The reaction O-H* + Ru(acac)3 → O-Ru(acac)2* + Hacac (Ru(acac)3 = tris(acetylacetonato)ruthenium) at a full inhibitor layer of acetic acid (bound by AcOH + OH* → C2H3O2* + H2O; 0.7 per nm²) on methyl-terminated amorphous SiO₂ with residual OH (2.8 Si-CH₃ and 1.4 OH per nm²), a model of SiOCH (1.45 nm² periodic slab model) was studied in HSE06-D3(BJ)//r2SCAN+rVV10 (remark: not checked against measurements; one patch of a glass that a learned potential made; the slab may have a lower form), where its apparent activation energy relative to the separated reactants equals 1.33 eV, its ΔE, separated reactants → adsorbed products equals 0.12 eV and its ΔE, separated reactants → separated products equals 1.42 eV.
The reaction [C4H10O3Si]H* + HfCp(NMe2)3 → [C4H10O3Si]Hf(C5H5)(NMe2)2* + HNMe2 (HfCp(NMe2)3 = (cyclopentadienyl)tris(dimethylamido)hafnium) at a full inhibitor layer of butyltrihydroxysilane (bound by Si(nBu)(OH)3 + OH* → SiC4H11O3* + H2O; 4.2 per nm²) on amorphous HfO₂ with 6.7 OH/nm² (1.19 nm² periodic slab model) was studied in r2SCAN+rVV10 (remark: not checked against measurements; from a constrained structure, not a true saddle; one patch of a glass that a learned potential made; the reference layer relaxed to a lower form), where its apparent activation energy relative to the separated reactants equals -0.30 eV and its surface reaction barrier starting from the adsorbed state equals 0.50 eV.
The reaction N-H* + Hf(MeCp)2Me(OMe) → N-Hf(MeCp)2Me* + MeOH (Hf(MeCp)2Me(OMe) = methoxo(methyl)bis(methylcyclopentadienyl)hafnium) at a full inhibitor layer of acetic acid (bound by AcOH + NH2* → C2H3O2* + NH3; 4.3 per nm²) on NH₂/NH-terminated amorphous Si₃N₄ (4.3 NH₂/nm², 4.3 NH/nm²) (1.16 nm² periodic slab model) was studied in ωB97M-V//r2SCAN+rVV10 (remark: not checked against measurements; a spectator ligand has slipped on or left its metal; its edge-sharing tetrahedra may be unusually reactive; one patch of a glass that a learned potential made; the slab has a lower form), where its apparent activation energy relative to the separated reactants equals 1.37 eV, its surface reaction barrier starting from the adsorbed state equals 2.35 eV, its change in transition-state energy on inhibition, inhibited minus uninhibited, most favourable site on each surface equals 1.54 eV, its ΔE, separated reactants → adsorbed products equals 0.92 eV and its ΔE, separated reactants → separated products equals 1.79 eV.
Within rev-vdW-DF2//r2SCAN+rVV10, the reaction HfCp(NMe2)3 → Hf(C5H5)(NMe2)2* + NMe2* (HfCp(NMe2)3 = (cyclopentadienyl)tris(dimethylamido)hafnium) at a full inhibitor layer of 1-hexyne (bound by BuCCH → C6H9* + ½ H2; 6.3 per nm²) on clean (0001) facet of Ru (1.57 nm² periodic slab model) (remark: not checked against measurements; a surface atom is drawn up, over an unknown barrier; from a constrained structure, not a true saddle) is found to have an apparent activation energy relative to the separated reactants of 9.32 eV, a surface reaction barrier starting from the adsorbed state of 9.85 eV and a change in transition-state energy on inhibition, inhibited minus uninhibited, most favourable site on each surface of 11.09 eV.